Compound & Space group & System & Functional & Remark & Result \\
\hline
NH3 adsorbed on (110)-oriented Mo precovered with ethylbenzene at 1.1 × 10¹⁴ molecules/cm² & - & 1.75 nm² cell, PhEt: ethylbenzene & rev-vdW-DF2 & - & q_ads (Bader) 0.03 e; work function shift upon adsorption -0.32 eV; highest harmonic wavenumber of the adsorbate 3426 cm-1 \\
clean (10-10) surface of β-Si3N4 & - & Cl atom (in Cl2Hf; bonded to Hf, and to Si of the surface) of reacted HfCl4 (split into Cl2Hf (on N and Si) and 2 × Cl (on Si)), surface coverage 0.76 nm⁻² & PBEsol ΔSCF on r2SCAN+rVV10 geometries & not checked against measurements; other products may be lower & chemical shift ΔE_b of the chlorine 2p3/2 binding energy relative to chlorine bonded to hafnium in HfCl4 vapour 0.22 eV \\
Co_6 cluster adsorbed on Ti(0001) & - & not reacted with the substrate & RPBE & the same calculation in r2SCAN+rVV10 missed its lab check; a larger cell may hold a lower, longer shape; the slab's magnetism may be an artefact; the heaped form may be barely stable, or a saddle; its magnetic state differs between methods & energy of the heaped or upright form less the flat-lying form 1.20 eV \\
N-terminated ε-TaN(10-11) with one Ta atom 0.6 Å below the surface replaced by O & - & O moves off-site on relaxation & BEEF-vdW on rescaled rev-vdW-DF2 geometries & the same calculation in rev-vdW-DF2 missed its lab check on pure metals; metastable, as the impurity lies over 1 eV lower away from the site & O_Ta defect formation energy with chemical potentials from gas-phase H2O minus H2 for O and the elemental solid for Ta 0.93 eV \\
Si-N bond-breaking reaction in wet etching of silicon nitride by aqueous HF plus H3O⁺ (cluster model Si(NHSiH3)F2-NHSiH3) & - & 3 additional explicit water molecules, 1 M preassociated etchant, associative pathway & ωB97M-V/C-PCM//B3LYP-D4 & this method missed its lab check; the change with temperature is unreliable; ωB97M-V's Si-N barriers are far below those from measured etch rates & log10 of the pseudo-first-order Eyring rate constant per bond in s⁻¹ at 80 °C and 1 mol/L preassociated etchant 2.8 \\
otherwise H-covered Si(001)-2×1 & - & reaction Cl* + H* → HCl(g) (recombinative desorption) at neighbouring atoms of two dimers in one row (Si-Cl and Sn-H), 2.36 nm² cell & transition-state theory on rev-vdW-DF2//r2SCAN+rVV10 & r2SCAN+rVV10 missed its lab check on barriers; the products lie above the transition state; the saddle may be that of another motion & log10(k/s⁻¹) at 400 °C -0.1; log10(k/s⁻¹) at 600 °C 3.3; log10(k/s⁻¹) at 800 °C 5.4; log10(k/s⁻¹) at 1000 °C 6.8 \\
benzotriazole adsorbed on bare NiAl(110) & - & adsorbed without dissociation, 1.08/nm² & rev-vdW-DF2 & - & shortest N_ads–Ni_surf bond distance 1.93 Å \\
gas-phase reaction SnF4(NCMe) → SnF4 + MeCN & - & NCMe: acetonitrile & a collision-limit estimate on CCSD(T)//PBE0-D3(BJ) & not checked against measurements & upper limit of log10 k∞ (k∞ in s⁻¹) at 200 °C 9.2; upper limit of log10 k∞ (k∞ in s⁻¹) at 300 °C 10.5; upper limit of log10 k∞ (k∞ in s⁻¹) at 400 °C 11.5 \\
bond-breaking step that turns adsorbed AlClI into adsorbed AlI plus chlorine adatom on Al/Rh-terminated RhAl(110) & - & - & harmonic transition-state theory on optB88-vdW//rev-vdW-DF2 & the same calculation in rev-vdW-DF2 missed its lab check on barriers; a lower path, on which other bonds change too, may exist & log10 of the site-normalized backward rate constant in s⁻¹ at unit coverages, 300 °C 9.1 \\
amorphous In-Ga-Zn oxide (In:Ga:Zn = 2:1:2) & - & O atom (bonded to 2 In and 1 Ga; 3.22 Å from the defect) at an O vacancy (charge 0; the missing O was bonded to 1 In and 3 Zn; nearest metals Zn at 1.5 Å, Zn at 1.6 Å, In at 2.0 Å, Zn at 3.1 Å and Ga at 3.6 Å) & r2SCAN & such values missed their lab check; a learned potential made the glass & ¹⁷O quadrupolar coupling constant C_Q 4.17 MHz; asymmetry parameter of the nuclear quadrupole interaction 0.26 \\
free pair of neutral germanium and cadmium atoms & - & state: lowest found, ratio: interaction energy / unscreened nuclear repulsion energy & scalar-relativistic r2SCAN & not checked against measurements; the basis may hold a barely bound electron too tightly & screening function at r = 0.35 Å 0.100 \\
clean α-Al2O3(0001) & - & Si atom (in I3Si; bonded to 3 I, and to O of the surface) of reacted SiI4 (split into I3Si (on Al and O) and I (on Al)), surface coverage 0.73 nm⁻² & HSE06 ΔSCF on r2SCAN+rVV10 geometries & not checked against measurements; other products may be lower & ΔE_B(Si 2p3/2) relative to Si bound to 4 I in SiI4(g) -0.90 eV \\
AlN(10-10), with one OH on each top Al and one H on each top N & - & reaction O-H* + HfCl4 → O-HfCl3* + HCl (first ligand exchange), 0.93 nm² cell & transition-state theory on rev-vdW-DF2//r2SCAN+rVV10 & r2SCAN+rVV10 missed its lab check on barriers; a lower path may exist & log₁₀ of the first-order rate constant for reaction from the adsorbed state, in s⁻¹, at 100 °C -2.1; log₁₀ of the first-order rate constant for reaction from the adsorbed state, in s⁻¹, at 200 °C 1.0; log₁₀ of the first-order rate constant for reaction from the adsorbed state, in s⁻¹, at 300 °C 3.0; log₁₀ of the first-order rate constant for reaction from the adsorbed state, in s⁻¹, at 400 °C 4.5 \\
Al-terminated θ-CuAl2(100) under a thin melt-quenched Al2O3 layer & - & overlayer: 52 atoms/nm², samples averaged: 2, as-cut height of top layer over next (Al) layer: 1.09 Å, surface cell: 115 Å² & PBEsol + Boltzmann transport & the same calculation in r2SCAN missed its lab check on pure metals; a learned potential made the layer; the bare face reconstructs in this cell & 1 − p, with p the Fuchs specularity parameter (0 for specular reflection) 0.730; thickness-normalized surface resistivity contribution, Δρ·t per surface, thick film, current-direction average 10.32 μΩ cm nm; (ρ_film − ρ_0)·t/2 for a thick film with two identical surfaces, j ∥ [001] 8.90 μΩ cm nm; (ρ_film − ρ_0)·t/2 for a thick film with two identical surfaces, j ∥ [010] 11.74 μΩ cm nm \\
RuAl & Pm-3m & free-standing 1.05 nm thick (110) film, 5 atomic layers, 300 K, current along [1-10] & PBEsol on rescaled r2SCAN geometries & not checked against measurements; functionals differ widely on its moments & ballistic conductance per unit width at E − E_F = -0.2 eV 14.0 G₀/nm; ballistic conductance per unit width at E − E_F = -0.1 eV 14.2 G₀/nm; ballistic conductance per unit width at E − E_F = +0.1 eV 11.0 G₀/nm; ballistic conductance per unit width at E − E_F = +0.2 eV 8.92 G₀/nm \\
adsorbate-free Ru(0001) & - & Si atom (bonded to 4 O) of intact adsorbed Si(OEt)4, surface coverage 0.99 nm⁻² & r2SCAN ΔSCF on r2SCAN+rVV10 geometries & its lab check passed, but had no case like this; the hole is probably overscreened in this small cell & Si 2p3/2 core-level binding energy (CLBE, Fermi-level reference, aligned to one measured peak) 103.53 eV \\
gas-phase reaction Zn(vinyl)2 → ZnH(vinyl) + C2H2 & - & - & transition-state theory on r2SCAN-D4//PBE0-D3(BJ) & not checked against measurements & log10 of the high-pressure-limit rate constant in s⁻¹ at 200 °C -11.3; log10 of the high-pressure-limit rate constant in s⁻¹ at 300 °C -7.0; log10 of the high-pressure-limit rate constant in s⁻¹ at 400 °C -3.9 \\
free pair of neutral carbon and tantalum atoms & - & lowest electronic state found, unrestricted calculation & scalar-relativistic r2SCAN & - & mean-square total spin ⟨S²⟩ at a distance of 1.1 Å 1.22; mean-square total spin ⟨S²⟩ at a distance of 1.2 Å 1.03; mean-square total spin ⟨S²⟩ at a distance of 1.3 Å 0.97; mean-square total spin ⟨S²⟩ at a distance of 1.4 Å 1.04; mean-square total spin ⟨S²⟩ at a distance of 1.5 Å 1.22 \\
gas-phase reaction Al(iBu)Cl2 → AlCl2 + iBu & - & - & a collision-limit estimate on ωB97M(2)//PBE0-D3(BJ) & not checked against measurements & upper limit of log10 k∞ (k∞ in s⁻¹) at 200 °C -18.0; upper limit of log10 k∞ (k∞ in s⁻¹) at 300 °C -11.4; upper limit of log10 k∞ (k∞ in s⁻¹) at 400 °C -6.8 \\
gas-phase reaction Ga(NEt2)3 + H2O → Ga(NEt2)2(OH) + HNEt2 & - & - & ωB97M(2)//PBE0-D3(BJ) & not checked against measurements; the reactants first form a complex; the barrier from the reactants' complex may be much higher & single-step enthalpy barrier at 298 K from separated reactants -24.7 kJ/mol \\
a-InGaZnO4 (cooling rate 3 K/ps) & - & O atom (bonded to 3 Ga; 2.80 Å from the defect) at an O vacancy (charge +2; the missing O was bonded to 1 In and 2 Ga; nearest metals Ga at 2.2 Å, In at 2.5 Å, Ga at 2.7 Å, Ga at 3.2 Å and In at 3.7 Å) & r2SCAN & such values missed their lab check; a learned potential made the glass; includes a lasting rearrangement of the glass & ¹⁷O quadrupolar coupling constant C_Q 4.16 MHz; asymmetry parameter of the nuclear quadrupole interaction 0.39 \\
non-crystalline In–Ga–Zn oxide with [In]:[Ga]:[Zn] = 4:1:1 & - & O atom (bonded to 4 In; 3.21 Å from the defect) at interstitial H (charge +1; as a hydroxyl; nearest metals In at 2.6 Å, In at 2.6 Å, In at 2.7 Å, In at 3.2 Å and In at 3.5 Å) & HSE06 on r2SCAN geometries & such values missed their lab check; a learned potential made the glass; the structure isn't a minimum in HSE06 & ¹⁷O quadrupolar coupling constant C_Q -1.96 MHz \\
Ca-Zr co-doped wurtzite GaN with 25% Ca and 25% Zr on the cation sites & - & unstressed, disorder represented by a single Ga24Ca12Zr12N48 quasirandom cell & r2SCAN+rVV10 & - & effective CN of Ga 3.9; mean interatomic distance from Ga to its bonded neighbors 1.971 Å; effective CN of Ca 4.0; mean interatomic distance from Ca to its bonded neighbors 2.320 Å; effective CN of Zr 3.8; mean interatomic distance from Zr to its bonded neighbors 2.069 Å \\
NiSi2 & Fm-3m & Cu on Si's site & RPBE + defect scattering theory & not checked against measurements; the real crystal may never be dilute in its defects & residual resistivity increase per at.% of defects, dilute limit 6.66 μΩ cm per at.% \\